{"formula": "CH₃NCH₂ surface species on a NiSi₂(111) slab with silicon termination", "xc": "detailed balance with unit sticking on r²SCAN+rVV10//rev-vdW-DF2", "remark": "the same calculation in rev-vdW-DF2 missed its lab check on binding energies", "log₁₀ of the desorption rate coefficient in s⁻¹ at 200 °C": 2.3, "log₁₀ of the desorption rate coefficient in s⁻¹ at 300 °C": 4.9, "log₁₀ of the desorption rate coefficient in s⁻¹ at 400 °C": 6.7}
{"formula": "CH₃ adsorbate on the Si termination of TiSi(210) (axis convention b < c < a)", "xc": "detailed balance with unit sticking on optB88-vdW//rev-vdW-DF2", "remark": "the same calculation in rev-vdW-DF2 missed its lab check on binding energies", "log₁₀ of the desorption rate coefficient in s⁻¹ at 200 °C": -3.1, "log₁₀ of the desorption rate coefficient in s⁻¹ at 300 °C": 0.3, "log₁₀ of the desorption rate coefficient in s⁻¹ at 400 °C": 2.8}
{"formula": "CH₃CH₂CH₃ on W(110)", "xc": "detailed balance with unit sticking on rev-vdW-DF2", "remark": "this method missed its lab check on binding energies", "log₁₀ of the desorption rate coefficient in s⁻¹ at 200 °C": 11.5, "log₁₀ of the desorption rate coefficient in s⁻¹ at 300 °C": 12.1, "log₁₀ of the desorption rate coefficient in s⁻¹ at 400 °C": 12.4}
{"formula": "BH₂OC(CH₃)(CHC(CH₃)(O))(ads) on Rh(111)", "xc": "detailed balance with unit sticking on optB88-vdW//rev-vdW-DF2", "remark": "the same calculation in rev-vdW-DF2 missed its lab check on binding energies; some starts fell apart, so it may be short-lived", "log₁₀ of the desorption rate coefficient in s⁻¹ at 200 °C": 0.6, "log₁₀ of the desorption rate coefficient in s⁻¹ at 300 °C": 3.8, "log₁₀ of the desorption rate coefficient in s⁻¹ at 400 °C": 6.1}
{"formula": "SiClI3 adsorbed on Ru/Si-terminated CsCl-type RuSi(110)", "xc": "detailed balance with unit sticking on r²SCAN+rVV10//rev-vdW-DF2", "remark": "the same calculation in rev-vdW-DF2 missed its lab check on binding energies; some starts fell apart, so it may be short-lived", "log₁₀ of the desorption rate coefficient in s⁻¹ at 200 °C": 4.0, "log₁₀ of the desorption rate coefficient in s⁻¹ at 300 °C": 6.3, "log₁₀ of the desorption rate coefficient in s⁻¹ at 400 °C": 7.8}
{"formula": "CF₄ on Ir(211)", "xc": "detailed balance with unit sticking on optB88-vdW//rev-vdW-DF2", "remark": "the same calculation in rev-vdW-DF2 missed its lab check on binding energies", "log₁₀ of the desorption rate coefficient in s⁻¹ at 200 °C": 12.3, "log₁₀ of the desorption rate coefficient in s⁻¹ at 300 °C": 12.6, "log₁₀ of the desorption rate coefficient in s⁻¹ at 400 °C": 12.7}
{"formula": "Al(CH₃)Cl₂ on Mo(111)", "xc": "detailed balance with unit sticking on RPBE//rev-vdW-DF2", "remark": "the same calculation in rev-vdW-DF2 missed its lab check on binding energies", "log₁₀ of the desorption rate coefficient in s⁻¹ at 200 °C": -7.4, "log₁₀ of the desorption rate coefficient in s⁻¹ at 300 °C": -3.0, "log₁₀ of the desorption rate coefficient in s⁻¹ at 400 °C": 0.1}
{"formula": "AlH(N(CH3)2)2 adsorbed on Al/Co-terminated CoAl(110)", "xc": "detailed balance with unit sticking on r²SCAN+rVV10//rev-vdW-DF2", "remark": "the same calculation in rev-vdW-DF2 missed its lab check on binding energies; some starts fell apart, so it may be short-lived; the slab's lower magnetic state isn't used", "log₁₀ of the desorption rate coefficient in s⁻¹ at 200 °C": -18.4, "log₁₀ of the desorption rate coefficient in s⁻¹ at 300 °C": -11.9, "log₁₀ of the desorption rate coefficient in s⁻¹ at 400 °C": -7.3}
{"formula": "BH₃ on Ru(101̄1)", "xc": "detailed balance with unit sticking on RPBE//rev-vdW-DF2", "remark": "the same calculation in rev-vdW-DF2 missed its lab check on binding energies", "log₁₀ of the desorption rate coefficient in s⁻¹ at 200 °C": -9.0, "log₁₀ of the desorption rate coefficient in s⁻¹ at 300 °C": -4.5, "log₁₀ of the desorption rate coefficient in s⁻¹ at 400 °C": -1.4}
{"formula": "W((CH3)3CN)2(N(CH3)2)2 adsorbed on Si-terminated tetragonal WSi2(112)", "xc": "detailed balance with unit sticking on r²SCAN+rVV10//rev-vdW-DF2", "remark": "the same calculation in rev-vdW-DF2 missed its lab check on binding energies", "log₁₀ of the desorption rate coefficient in s⁻¹ at 200 °C": -9.5, "log₁₀ of the desorption rate coefficient in s⁻¹ at 300 °C": -3.8, "log₁₀ of the desorption rate coefficient in s⁻¹ at 400 °C": 0.1}
{"formula": "AlH(CH₃)Cl adsorbed on the Al/Ir termination of IrAl(110)", "xc": "detailed balance with unit sticking on rev-vdW-DF2", "remark": "this method missed its lab check on binding energies; a bond is so stretched that an adsorbate may be little more than its pieces", "log₁₀ of the desorption rate coefficient in s⁻¹ at 200 °C": -14.3, "log₁₀ of the desorption rate coefficient in s⁻¹ at 300 °C": -8.8, "log₁₀ of the desorption rate coefficient in s⁻¹ at 400 °C": -5.0}
{"formula": "Al(C₂H₅)₂Br adsorbed on the Al/Sc termination of Al₃Sc(111)", "xc": "detailed balance with unit sticking on optB88-vdW//rev-vdW-DF2", "remark": "the same calculation in rev-vdW-DF2 missed its lab check on binding energies; some starts fell apart, so it may be short-lived", "log₁₀ of the desorption rate coefficient in s⁻¹ at 200 °C": -1.4, "log₁₀ of the desorption rate coefficient in s⁻¹ at 300 °C": 1.9, "log₁₀ of the desorption rate coefficient in s⁻¹ at 400 °C": 4.1}
{"formula": "Hdmap adsorbed on Ni/Si-terminated NiSi(010) (axes b < a < c)", "case": "Hdmap: 1-dimethylamino-2-propanol", "xc": "detailed balance with unit sticking on rev-vdW-DF2", "remark": "this method missed its lab check on binding energies", "log₁₀ of the desorption rate coefficient in s⁻¹ at 200 °C": 4.8, "log₁₀ of the desorption rate coefficient in s⁻¹ at 300 °C": 7.2, "log₁₀ of the desorption rate coefficient in s⁻¹ at 400 °C": 8.9}
{"formula": "Si₂Cl₆ adsorbed on the Si-terminated C54 TiSi₂(111) surface", "xc": "detailed balance with unit sticking on optB88-vdW//rev-vdW-DF2", "remark": "the same calculation in rev-vdW-DF2 missed its lab check on binding energies", "log₁₀ of the desorption rate coefficient in s⁻¹ at 200 °C": 10.8, "log₁₀ of the desorption rate coefficient in s⁻¹ at 300 °C": 11.8, "log₁₀ of the desorption rate coefficient in s⁻¹ at 400 °C": 12.4}
{"formula": "SiI3CH3 adsorbed on Si-terminated ZrSi2(021) (axes c < a < b)", "xc": "detailed balance with unit sticking on r²SCAN+rVV10//rev-vdW-DF2", "remark": "the same calculation in rev-vdW-DF2 missed its lab check on binding energies", "log₁₀ of the desorption rate coefficient in s⁻¹ at 200 °C": 10.0, "log₁₀ of the desorption rate coefficient in s⁻¹ at 300 °C": 11.2, "log₁₀ of the desorption rate coefficient in s⁻¹ at 400 °C": 12.0}
{"formula": "AlH(CH₃)F surface species on a RuAl(100) slab with aluminum termination", "xc": "detailed balance with unit sticking on rev-vdW-DF2", "remark": "this method missed its lab check on binding energies", "log₁₀ of the desorption rate coefficient in s⁻¹ at 200 °C": -5.9, "log₁₀ of the desorption rate coefficient in s⁻¹ at 300 °C": -1.7, "log₁₀ of the desorption rate coefficient in s⁻¹ at 400 °C": 1.2}